Computed values

crystal; space group; case; functional; remark; work function φ [eV]
NbRu3Co2Al4(110) slab; P4mm, No. 99; 8.5-Å-thick slab; r2SCAN; -; 4.64
AuBi2Te; R-3m; (11-20) surface, 6.3 Å film; SOGGA; -; 4.29
AuCu3In; Imma; (001) surface, 12.7 Å film; HSE06; -; 4.19
HfWSi; -; film with its surfaces parallel to the (100) planes, t ≈ 10 Å, outermost Hf atoms replaced with Ta; MGGAC; -; 3.60
Ti5Rh4Pt(101) slab; P4/mmm, No. 123; 11.4-Å-thick slab; WC; -; 3.59
TiWB2(010) slab; Pmc21, No. 26; 9.0-Å-thick slab; r2SCAN+SOC; -; 4.51
V3Co7(100) slab; C2/m, No. 12; 18.6-Å-thick slab; EV93; doubtful: the cells may be in different spin or electronic states, so their differences needn't come from the stated change; 3.49
MoReS3Se; Cm, No. 8; two-dimensional crystal, 2 monolayers; r2SCAN+D3(BJ); doubtful; 4.27
HfCoSi3(100) slab; Cmmm, No. 65; 3.8-Å-thick slab; r2SCAN; -; 4.73
PtAgCu2(110) slab; P4/mmm, No. 123; 7.9-Å-thick slab; r2SCAN; doubtful; 4.79
Nb4InC2Se(11-20) slab; P-6m2, No. 187; 8.1-Å-thick slab; HSEsol; -; 3.93
SrLa2; P-3m1; (10-10) surface, 6.6 Å film; r2SCAN; -; 2.71
MgHfZn(100) slab; P4/nmm, No. 129; 6.4-Å-thick slab; HSEsol+SOC; -; 3.51
VPd3; -; film with its surfaces parallel to the (111) planes, t ≈ 11 Å, outermost Pd atoms replaced with Pt; optB88-vdW; -; 5.24
Au6Ag2Ge; Cmmm; (010) surface, 21.1 Å film; PBEsol; -; 5.03
Ag4Cu5; -; film with its surfaces parallel to the (001) planes, ~12 Å slab cut parallel to {531} of the cubic parent structure, with Pt occupying the outermost Ag sites; r2SCAN; -; 4.81
Ir2Sn3(110) slab; C2/c, No. 15; 10.3-Å-thick slab; TM; -; 4.45
Nb3Pd; -; (010) film, about 9 Å thick ({110} on the underlying cubic axes); r2SCAN; -; 4.39
RuPt2(001) slab; I4/mmm, No. 139; 5.8-Å-thick slab; optB88-vdW; -; 5.36
tantalum dihydride; -; film with its surfaces parallel to the (111) planes, ~10 Å thick; vdW-DF3-opt2; -; 4.39
SrAu2Ag2; I4/mmm; (100) surface, 6.2 Å film; optB88-vdW; -; 3.85
ThCr2Si2-type RbCo2Se2; I4/mmm; (100) surface, 7.6 Å film; HSE03; doubtful; 3.73
Pd2Au5Ag2; -; (001) film, about 8 Å thick (on the ordered crystal's own axes), with Cu for the outermost Au; r2SCAN; -; 4.37
Au3Ag3Al2(10-10) slab; P-62m, No. 189; 18.8-Å-thick slab; HSE06; -; 4.55
Ca3Ni4In4; -; film with its surfaces parallel to the (001) planes, approximately 8 Å thick, indexed in the ordered unit cell, with Tl on the outermost In sites; HSE06; doubtful: this k-mesh is coarse for a metal; 3.91
SrMnRhGe2; -; film with its surfaces parallel to the (100) planes, ~8 Å thick; HISS; -; 3.69
TiV2WN2(100) slab; Imm2, No. 44; 7.9-Å-thick slab; rev-vdW-DF2; -; 3.97
Mg3Y3Au2Ga; P-62m; (10-10) surface, 19.7 Å film; r2SCAN+SOC; -; 3.31
SrPd2ZnAl(100) slab; I-4m2, No. 119; 8.3-Å-thick slab; r2SCAN; -; 3.73
Ti3AsSe3(11-20) slab; P63/m, No. 176; 9.8-Å-thick slab; r2SCAN+SOC; -; 4.38
Ti5Nb2(001) slab; C2/c, No. 15; 8.0-Å-thick slab; PBEsol; -; 3.53
BaNiO2; Cmcm; (100) surface, 8.4 Å film; GAM; -; 3.36